DFT results

DD-r2SCANH with spin-orbit coupling predicts that GaInTe2 (No. 160) has an offset of the lowest direct gap above the band gap computed with DD-r²SCANH of 0.00 eV.

DD-r2SCANH with spin-orbit coupling gives TlNa4I3Br2 (No. 12) an offset of the lowest direct gap above the band gap computed with DD-r²SCANH of 0.00 eV.

DD-r2SCANH with spin-orbit coupling predicts that MgSn(BO3)2 (R-3) has an offset of the lowest direct gap above the band gap computed with DD-r²SCANH of 0.09 eV.

DD-r2SCANH with spin-orbit coupling gives OsCs2O4Cl2 (No. 160) an offset of the lowest direct gap above the band gap computed with DD-r²SCANH of 0.06 eV.

DD-r2SCANH with spin-orbit coupling predicts that In2AgS3Cl (No. 166) has an offset of the lowest direct gap above the band gap computed with DD-r²SCANH of 0.00 eV.

DD-r2SCANH with spin-orbit coupling predicts that LuBiB2O6 (No. 148) has an offset of the lowest direct gap above the band gap computed with DD-r²SCANH of 0.13 eV.

DD-r2SCANH with spin-orbit coupling predicts that GeClF3 (No. 160) has an offset of the lowest direct gap above the band gap computed with DD-r²SCANH of 0.02 eV.

DD-r2SCANH with spin-orbit coupling gives Rb2PdS6 (P42/m) an offset of the lowest direct gap above the band gap computed with DD-r²SCANH of 0.35 eV.

DD-r2SCANH with spin-orbit coupling predicts that CuKTe (No. 194) has an offset of the lowest direct gap above the band gap computed with DD-r²SCANH of 0.00 eV.

DD-r2SCANH with spin-orbit coupling gives lead(II) selenate (PbSeO4) (No. 14) an offset of the lowest direct gap above the band gap computed with DD-r²SCANH of 0.06 eV.

DD-r2SCANH with spin-orbit coupling gives RhTaO4 (I41md) an offset of the lowest direct gap above the band gap computed with DD-r²SCANH of 0.03 eV.

DD-r2SCANH with spin-orbit coupling predicts that IrTeBr (No. 156) has an offset of the lowest direct gap above the band gap computed with DD-r²SCANH of 0.17 eV.

DD-r2SCANH with spin-orbit coupling predicts that Li2CdGeSe4 (I-4) has an offset of the lowest direct gap above the band gap computed with DD-r²SCANH of 0.01 eV.

DD-r2SCANH with spin-orbit coupling gives ZnBa3ON2 (No. 123) an offset of the lowest direct gap above the band gap computed with DD-r²SCANH of 0.00 eV.

DD-r2SCANH with spin-orbit coupling predicts that KBaAs (P63/mmc) has an offset of the lowest direct gap above the band gap computed with DD-r²SCANH of 0.19 eV.

DD-r2SCANH with spin-orbit coupling gives SrCs2Br2Cl2 (No. 24) an offset of the lowest direct gap above the band gap computed with DD-r²SCANH of 0.00 eV.

DD-r2SCANH gives BeCO3 (Cc) an offset of the lowest direct gap above the band gap computed with DD-r²SCANH of 0.22 eV.

DD-r2SCANH with spin-orbit coupling gives CaLaH5 (R3m) an offset of the lowest direct gap above the band gap computed with DD-r²SCANH of 1.04 eV.

DD-r2SCANH with spin-orbit coupling predicts that elpasolite GaKRb2F6 has an offset of the lowest direct gap above the band gap computed with DD-r²SCANH of 0.00 eV.

DD-r2SCANH with spin-orbit coupling predicts that PtCs2As2 (No. 63) has an offset of the lowest direct gap above the band gap computed with DD-r²SCANH of 0.18 eV.

DD-r2SCANH with spin-orbit coupling gives gallium monoselenide (GaSe) (No. 12) an offset of the lowest direct gap above the band gap computed with DD-r²SCANH of 0.04 eV.

DD-r2SCANH with spin-orbit coupling gives LaTlS2 (No. 166) an offset of the lowest direct gap above the band gap computed with DD-r²SCANH of 0.53 eV.

DD-r2SCANH gives dilithium carbonate (Li2CO3) (No. 152) an offset of the lowest direct gap above the band gap computed with DD-r²SCANH of 0.17 eV.

DD-r2SCANH with spin-orbit coupling predicts that Sr2PCl (No. 166) has an offset of the lowest direct gap above the band gap computed with DD-r²SCANH of 0.17 eV.